Computed values

compound & case & theory & remark & result \\
\hline
hydroxylated α-Al$_2$O$_3$(0001) surface with 15.3 bridging OH groups per nm² & band of the O-H stretch of hydrogen-bonded OH bonded to two Al (the higher in wavenumber of 2 such; one mode per cell) at the reacting site after the step O-SiMe3* + ZnEt2 → O-ZnEt* + SiMe3Et (earlier: SiMe3(NMe2) binds at O-H and loses NMe2 as HNMe2), 1.4 nm² cell & r²SCAN+rVV10 & such values missed their lab check in r2SCAN+rVV10; the product may have lower forms & harm. freq. 3751 cm^-1; harmonic freq. (deuterated, H → D) 2727 cm^-1 \\
reactant complex of the gas-phase ligand exchange Rh(acac)(cod) + AlCl3 → Rh(cod)Cl + Al(acac)Cl2 & singlet; acac: acetylacetonate, cod: 1,5-cyclooctadiene & ωB97X-D3(BJ) & - & Al–O distance (bond formed in the reaction) 1.83 Å; Mayer bond order of the Al–O bond formed in the reaction 0.64 \\